Computed values

r²SCAN predicts that ScB (scandium monoboride) (P3m1) has a density of 3.26 g/cm^3, a decomposition energy (negative if stable) of 250 meV atom⁻¹, a cohesive energy of the solid of 5.54 eV/atom and a N(EF) of 0.45 per eV per atom.
r²SCAN gives SrNi4B4 (P42/n) a density of 6.23 g/cm^3, a decomposition energy (negative if stable) of 112 meV atom⁻¹, a cohesive energy of the solid of 5.30 eV/atom and a N(EF) of 0.39 per eV per atom.
r2SCAN+U predicts that Nb1 O6 V2 (P2₁/c) has a density of 5.09 g/cm^3 and a decomposition energy (negative if stable) of 6 meV atom⁻¹.
r²SCAN predicts that Lu2 O5 Sr2 (Pbam) has a density of 7.49 g/cm^3, a decomposition energy (negative if stable) of 56 meV atom⁻¹ and a cohesive energy of the solid of 6.37 eV/atom.
r²SCAN predicts that Al1 Ca1 Sn5 (R3m) has a density of 4.84 g/cm^3, a decomposition energy (negative if stable) of 108 meV atom⁻¹, a cohesive energy of the solid of 3.27 eV/atom and a N(EF) of 0.34 per eV per atom.
r2SCAN+rVV10 gives AlNbMoO7 (P213) (no spin) a density of 3.22 g/cm^3 and a cohesive energy of the solid of 6.30 eV/atom.
r²SCAN predicts that Mn3CSb (R-3m) has a density of 7.15 g/cm^3, a cohesive energy of the solid of 4.06 eV/atom and a N(EF) of 0.496 per eV per atom.
r²SCAN gives La1 Pt1 Sb1 (F-43m) a density of 9.46 g/cm^3, a decomposition energy (negative if stable) of 43 meV atom⁻¹ and a cohesive energy of the solid of 5.35 eV/atom.
r²SCAN gives Ge1 Mn2 Mo1 (Fm-3m) (no spin) a density of 9.36 g/cm^3, a cohesive energy of the solid of 3.86 eV/atom and a N(EF) of 0.331 per eV per atom.
r²SCAN predicts that As1 Mg6 (Pmm2) has a density of 2.28 g/cm^3, a decomposition energy (negative if stable) of 54 meV atom⁻¹, a cohesive energy of the solid of 2.11 eV/atom and a N(EF) of 0.31 per eV per atom.
r²SCAN gives I2 O1 Si1 (Pna2₁) a density of 3.36 g/cm^3, a decomposition energy (negative if stable) of 48 meV atom⁻¹ and a cohesive energy of the solid of 3.86 eV/atom.
r²SCAN gives NaCaNi2Ti8N12 (C2/m) a density of 4.75 g/cm^3, a decomposition energy (negative if stable) of 54 meV atom⁻¹, a cohesive energy of the solid of 5.90 eV/atom and a N(EF) of 0.17 per eV per atom.